{"formula": "AuCd-type MoPt", "case": "uniaxial [100] strain of +1%", "xc": "LDA", "near-Fermi-level density of states (DOS, window half-width ≈ 0.2 eV) [states/eV per atom]": 0.764, "average Fermi velocity [10⁵ m/s]": 3.688}
{"formula": "Cu3SbSe4", "sg": "I-42m", "case": "+2% uniaxial strain along [001]", "xc": "AM05", "near-Fermi-level density of states (DOS, window half-width ≈ 0.2 eV) [states/eV per atom]": 0.396, "E_strained − E_unstrained [meV atom⁻¹]": 1.032, "uniaxial tensile stress (negative in compression) [GPa]": 0.699}
{"formula": "TiBrI2", "sg": "Ama2", "case": "+3% uniaxial strain along [010]", "xc": "r²SCAN+D3(BJ)", "near-Fermi-level density of states (DOS, window half-width ≈ 0.2 eV) [states/eV per atom]": 0.601, "DOS spin polarization near EF [%]": 99.79, "maximum local spin moment [μ_B]": 0.927, "E_strained − E_unstrained [meV atom⁻¹]": 1.716, "uniaxial tensile stress (negative in compression) [GPa]": 0.479}
{"formula": "ordered PtSi0.25Ge0.75", "sg": "Pm, no. 6", "case": "+2% (100) biaxial strain, out-of-plane dimension fixed", "xc": "r2SCAN", "near-Fermi-level density of states (DOS, window half-width ≈ 0.2 eV) [states/eV per atom]": 0.264, "E_strained − E_unstrained [meV atom⁻¹]": 13.29, "mean in-plane stress σ∥ (positive = tensile) [GPa]": 6.351}
{"formula": "SbSc2Te", "sg": "R-3m, no. 166", "xc": "LDA", "near-Fermi-level density of states (DOS, window half-width ≈ 0.2 eV) [states/eV per atom]": 0.504, "average Fermi velocity [10⁵ m/s]": 5.003, "GH [GPa]": 41.51, "VRH-averaged elastic modulus E [GPa]": 105.0, "elastic stiffness constant C11 [GPa]": 127.9, "elastic stiffness constant C12 [GPa]": 40.16}
{"formula": "CoRh4", "sg": "I4/m, no. 87", "xc": "SCAN", "near-Fermi-level density of states (DOS, window half-width ≈ 0.2 eV) [states/eV per atom]": 1.226, "DOS spin polarization near EF [%]": -4.08, "maximum local spin moment [μ_B]": 2.226}
{"formula": "BaAl4", "sg": "I4/mmm", "case": "+0.75% biaxial strain in the (001) plane", "xc": "LDA", "near-Fermi-level density of states (DOS, window half-width ≈ 0.2 eV) [states/eV per atom]": 0.300}
{"formula": "CoRu4Zr5", "sg": "P4/mmm, no. 123", "case": "at 6 gigapascals", "xc": "PBEsol", "remark": "doubtful", "near-Fermi-level density of states (DOS, window half-width ≈ 0.2 eV) [states/eV per atom]": 0.453}
{"formula": "Cu2Fe3Ir3", "sg": "Cmmm, no. 65", "case": "-2.4% (001) biaxial strain", "xc": "r2SCAN", "near-Fermi-level density of states (DOS, window half-width ≈ 0.2 eV) [states/eV per atom]": 0.670, "DOS spin polarization near EF [%]": -13.30, "maximum local spin moment [μ_B]": 2.995}
{"formula": "ordered Sn0.8Si0.2C", "sg": "R3m, no. 160", "case": "with the lattice vectors of Ge4SiC5", "xc": "rev-vdW-DF2", "near-Fermi-level density of states (DOS, window half-width ≈ 0.2 eV) [states/eV per atom]": 0.249}
{"formula": "Nb4Rh5V", "sg": "P4/mmm, no. 123", "case": "+1.5% (001) biaxial strain, out-of-plane dimension fixed", "xc": "PBEsol", "near-Fermi-level density of states (DOS, window half-width ≈ 0.2 eV) [states/eV per atom]": 0.931, "mean in-plane stress σ∥ (positive = tensile) [GPa]": 7.418}
{"formula": "C3Ta2Zr2", "sg": "C2/m, no. 12", "case": "at 3 gigapascals", "xc": "r2SCAN", "near-Fermi-level density of states (DOS, window half-width ≈ 0.2 eV) [states/eV per atom]": 0.278}
{"formula": "Co2Ir2Ru3", "sg": "R-3m, no. 166", "xc": "BEEF-vdW", "near-Fermi-level density of states (DOS, window half-width ≈ 0.2 eV) [states/eV per atom]": 1.195, "DOS spin polarization near EF [%]": -14.34, "maximum local spin moment [μ_B]": 1.452}
{"formula": "dimolybdenum nitride", "sg": "P-31m, no. 162", "xc": "LDA", "near-Fermi-level density of states (DOS, window half-width ≈ 0.2 eV) [states/eV per atom]": 0.651}
{"formula": "Nb2NiPt", "sg": "P2/m, no. 10", "case": "-0.75% (001) biaxial strain", "xc": "LDA", "near-Fermi-level density of states (DOS, window half-width ≈ 0.2 eV) [states/eV per atom]": 0.971}
{"formula": "Al6CoGe2", "sg": "P-6, no. 174", "case": "uniaxial [11-20] strain of -4.5%", "xc": "SCAN", "near-Fermi-level density of states (DOS, window half-width ≈ 0.2 eV) [states/eV per atom]": 0.369}